Computed values

amorphous In-Ga-Zn oxide (In:Ga:Zn = 3:2:1), O atom (bonded to 1 In and 2 Ga; 3.00 Å from the defect) at interstitial H (charge -1; as a hydroxyl; nearest metals Ga at 2.4 Å, In at 2.5 Å, In at 2.8 Å, In at 3.0 Å and In at 3.6 Å) / HSE06 on r2SCAN geometries (remark: such values missed their lab check; a learned potential made the glass; it may ionize in a larger cell; metals trap two of the electrons, and in HSE06 such forms are almost never as stable as charge +1; the sign means little, as η is near 1) / quadrupole coupling C_Q of ¹⁷O 4.40 MHz
amorphous In-Ga-Zn oxide (In:Ga:Zn = 1:3:6), O atom (bonded to 1 In and 2 Zn; to 1 In and 3 Zn without the defect; 1.85 Å from the defect) at an O vacancy (charge +2; the missing O was bonded to 2 Ga and 1 Zn; nearest metals Ga at 1.8 Å, Zn at 1.9 Å, Ga at 2.7 Å, In at 3.1 Å and Zn at 3.1 Å) / HSE06 on r2SCAN geometries (remark: such values missed their lab check; a learned potential made the glass) / quadrupole coupling C_Q of ¹⁷O 4.62 MHz
a-In–Ga–Zn–O with cation ratio In:Ga:Zn = 1:4:1, O atom (bonded to 2 Ga and 1 Zn; 2.91 Å from the defect) at an O vacancy holding two H (charge 0; as two H on metals; the missing O was bonded to 3 Ga; nearest metals Ga at 2.1 Å, Ga at 2.3 Å, Ga at 2.9 Å, Zn at 3.0 Å and Ga at 3.2 Å) / LAK on r2SCAN geometries (remark: such values missed their lab check; a learned potential made the glass; includes a lasting rearrangement of the glass) / quadrupole coupling C_Q of ¹⁷O 4.22 MHz
amorphous In-Ga-Zn oxide (In:Ga:Zn = 3:1:1), O atom (bonded to 4 In; 2.64 Å from the defect) at interstitial H (charge -1; as H on metal; nearest metals In at 1.7 Å, Ga at 2.4 Å, Ga at 2.9 Å, In at 2.9 Å and In at 3.2 Å) / DFT-r2SCAN (remark: such values missed their lab check; a learned potential made the glass; usually not the lowest form at this charge) / quadrupole coupling C_Q of ¹⁷O -2.83 MHz / field-gradient asymmetry η 0.70
amorphous In-Zn-O with In:Zn = 1:1, O atom (of a hydroxyl; neighbours In at 2.19 Å (which has 6 O), In at 2.22 Å (6 O); H at 0.974 Å; 0.97 Å from the defect) at interstitial H (charge -1; as a hydroxyl; nearest metals Zn at 2.6 Å, Zn at 2.6 Å, In at 2.7 Å, In at 2.7 Å and Zn at 3.0 Å) / DFT-r2SCAN (remark: such values missed their lab check; a learned potential made the glass; it may ionize in a larger cell; metals trap two of the electrons, and in HSE06 such forms are almost never as stable as charge +1; includes a lasting rearrangement of the glass) / quadrupole coupling C_Q of ¹⁷O 6.79 MHz / field-gradient asymmetry η 0.64
a-In–Ga–Zn–O with cation ratio In:Ga:Zn = 1:2:1, O atom (bonded to 3 In and 1 Ga; 2.59 Å from the defect) at an O vacancy with one H 3.9 Å away (charge -1; as H on metal; the missing O was bonded to 1 In, 2 Ga and 1 Zn; the metals nearest to the vacant site are Ga at 1.8 Å, In at 2.0 Å, In at 2.2 Å, Zn at 2.5 Å and In at 3.2 Å) / HSE06 on r2SCAN geometries (remark: such values missed their lab check; a learned potential made the glass; the structure isn't a minimum in HSE06; metals trap two of the electrons, and in HSE06 such forms are almost never as stable as charge +1) / quadrupole coupling C_Q of ¹⁷O 1.61 MHz
amorphous-phase InGaZnO4, O atom (bonded to 1 In, 2 Ga and 1 Zn; 3.53 Å from the defect) at an O vacancy with one H 3.5 Å away (charge -1; as H on metal; the missing O was bonded to 3 In and 1 Ga; the metals nearest to the vacant site are In at 1.6 Å, In at 1.8 Å, In at 2.2 Å, Zn at 3.5 Å and Ga at 3.6 Å) / HSE06 on r2SCAN geometries (remark: such values missed their lab check; a learned potential made the glass; metals trap two of the electrons, and in HSE06 such forms are almost never as stable as charge +1) / quadrupole coupling C_Q of ¹⁷O -2.46 MHz
amorphous In-Ga-Zn oxide (In:Ga:Zn = 2:1:2), O atom (bonded to 3 In and 1 Ga; 3.29 Å from the defect) at an O vacancy (charge +2; the missing O was bonded to 2 In and 1 Zn; nearest metals In at 1.7 Å, In at 2.4 Å, Zn at 2.8 Å, Ga at 3.1 Å and Zn at 3.5 Å) / HSE06 on r2SCAN geometries (remark: such values missed their lab check; a learned potential made the glass) / quadrupole coupling C_Q of ¹⁷O 1.06 MHz